First-principles data

## Ba₃Mg₂Ag₄Zn₂ [P3̄m1]
DFT-r2SCAN results
R(450 nm): 67 %
R(550 nm): 66 %
R(633 nm): 69 %
R(650 nm): 69 %

## La₂RuCu [P2₁/m]
DFT-r2SCAN results
R(450 nm): 61 %
R(550 nm): 60 %
R(633 nm): 59 %
R(650 nm): 59 %

## NdAuSb [P6₃/mmc]
DFT-r2SCAN results
R(450 nm): 47 %
R(550 nm): 55 %
R(633 nm): 51 %
R(650 nm): 51 %

## Sr₂RhSn₂ [C2/m]
DFT-r2SCAN results
R(450 nm): 44 %
R(550 nm): 46 %
R(633 nm): 46 %
R(650 nm): 47 %

## Mg₇In₂Al₂ [C2/m]
DFT-r2SCAN results
R(450 nm): 87 %
R(550 nm): 87 %
R(633 nm): 87 %
R(650 nm): 87 %

## anti-ThCr2Si2-type Ce₂BiO₂
DFT-r2SCAN results
R(450 nm): 26 %
R(550 nm): 31 %
R(633 nm): 28 %
R(650 nm): 28 %

## Ti₄SnP₂S [P6̄m2]
DFT-r2SCAN results
R(450 nm): 43 %
R(550 nm): 46 %
R(633 nm): 54 %
R(650 nm): 56 %

## BaPdAl₃ [I4mm]
DFT-r2SCAN results
R(450 nm): 51 %
R(550 nm): 56 %
R(633 nm): 66 %
R(650 nm): 67 %

## Sc₂CuGa₃ [Fmmm]
DFT-r2SCAN results
R(450 nm): 43 %
R(550 nm): 46 %
R(633 nm): 49 %
R(650 nm): 50 %

## La₂Ni₃Zn₅ [P4̄m2]
DFT-r2SCAN results
R(450 nm): 57 %
R(550 nm): 63 %
R(633 nm): 65 %
R(650 nm): 66 %

## Tl₃BiSe₄ [R3̄m]
r2SCAN+rVV10 results
R(450 nm): 52 %
R(550 nm): 47 %
R(633 nm): 45 %
R(650 nm): 43 %

## BaAu₃Ga₄ [P4/mmm]
DFT-r2SCAN results
R(450 nm): 64 %
R(550 nm): 71 %
R(633 nm): 71 %
R(650 nm): 71 %

## Mg₄Cu₃Au [P4/mmm]
DFT-r2SCAN results
R(450 nm): 81 %
R(550 nm): 82 %
R(633 nm): 79 %
R(650 nm): 79 %

## CrFe₂Zn [Cmm2]
DFT-r2SCAN results
R(450 nm): 55 %
R(550 nm): 59 %
R(633 nm): 59 %
R(650 nm): 60 %

## Ba₂In₄Ga₃Ge [P4̄m2]
DFT-r2SCAN results
R(450 nm): 61 %
R(550 nm): 58 %
R(633 nm): 59 %
R(650 nm): 58 %

## Hf₂Mn [P3̄m1]
DFT-r2SCAN results
R(450 nm): 48 %
R(550 nm): 54 %
R(633 nm): 59 %
R(650 nm): 60 %

## Ag₂AuSiSe₄ [I4̄2m]
r2SCAN+rVV10 results
R(450 nm): 25 %
R(550 nm): 26 %
R(633 nm): 22 %
R(650 nm): 21 %

## La₂Ni₃RuGa₄ [P4̄m2]
DFT-r2SCAN results
R(450 nm): 46 %
R(550 nm): 60 %
R(633 nm): 60 %
R(650 nm): 60 %

## MgAl₃Ge₃ [R3̄]
DFT-r2SCAN results
R(450 nm): 52 %
R(550 nm): 43 %
R(633 nm): 36 %
R(650 nm): 35 %

## ordered Hf₂.₅Ti₂.₅Si₃ [Amm2]
DFT-r2SCAN results
R(450 nm): 53 %
R(550 nm): 54 %
R(633 nm): 55 %
R(650 nm): 54 %

## CaAu₂Zn₃ [C2/m]
DFT-r2SCAN results
R(450 nm): 70 %
R(550 nm): 73 %
R(633 nm): 77 %
R(650 nm): 77 %

## La3Ni2Si3 [Cmcm]
DFT-r2SCAN results
R(450 nm): 44 %
R(550 nm): 45 %
R(633 nm): 46 %
R(650 nm): 47 %

## Nb₂WZn [P4/mmm]
DFT-r2SCAN results
R(450 nm): 56 %
R(550 nm): 56 %
R(633 nm): 60 %
R(650 nm): 59 %

## MgCu2 [P63/mmc]
DFT-r2SCAN results
R(450 nm): 67 %
R(550 nm): 76 %
R(633 nm): 80 %
R(650 nm): 82 %

## Zr6As2O [C2/m]
DFT-r2SCAN results
R(450 nm): 50 %
R(550 nm): 53 %
R(633 nm): 53 %
R(650 nm): 53 %

## LaY2In9 [P4/mmm]
DFT-r2SCAN results
R(450 nm): 70 %
R(550 nm): 72 %
R(633 nm): 73 %
R(650 nm): 72 %

## NiAuGa [C2/m]
DFT-r2SCAN results
R(450 nm): 49 %
R(550 nm): 59 %
R(633 nm): 65 %
R(650 nm): 66 %

## Sc₃Bi₂Sb [Immm]
r2SCAN+rVV10 results
R(450 nm): 47 %
R(550 nm): 46 %
R(633 nm): 46 %
R(650 nm): 46 %

## Fe₈Ni [I4/mmm]
DFT-r2SCAN results
R(450 nm): 51 %
R(550 nm): 55 %
R(633 nm): 57 %
R(650 nm): 58 %

## MgRh₄Ga₃ [R3̄m]
DFT-r2SCAN results
R(450 nm): 48 %
R(550 nm): 48 %
R(633 nm): 50 %
R(650 nm): 50 %

## ScPt₂B [P6₂22]
DFT-r2SCAN results
R(450 nm): 43 %
R(550 nm): 49 %
R(633 nm): 53 %
R(650 nm): 52 %

## Sr₃Ga₁₁ [Immm]
DFT-r2SCAN results
R(450 nm): 63 %
R(550 nm): 63 %
R(633 nm): 62 %
R(650 nm): 61 %